HfTi2Nb3C5N [Cm, no. 8] was studied in PBEsol, where its shortest distance from N to its first shell of neighbours equals 2.112 Å and its longest distance from N to its first shell of neighbours equals 2.275 Å.

GeSiN2O [Cm] was studied in PBE, where its shortest distance from N to its first shell of neighbours equals 1.749 Å and its longest distance from N to its first shell of neighbours equals 1.861 Å.

MgGeN2 [P3m1, no. 156] was studied in PBEsol (remark: doubtful), where its shortest distance from N to its first shell of neighbours equals 1.758 Å.

ordered Sn0.5GeSi1.5N4 [Pm, no. 6] was studied in PBEsol, where its shortest distance from N to its first shell of neighbours equals 1.693 Å and its longest distance from N to its first shell of neighbours equals 2.014 Å.

ScAl3N4 [Cm] was studied in r2SCAN, where its shortest distance from N to its first shell of neighbours equals 1.837 Å and its longest distance from N to its first shell of neighbours equals 2.130 Å.